Computed values

We ran DFT (PBEsol) on InScN2 (space group P4/mmm, no. 123) and found that its bulk modulus is 194 GPa.
When Ti2SrSnO6 (space group Fm-3m, no. 225) is calculated with MACE-MPA-0 (machine-learned potential), the bulk modulus is 183 GPa.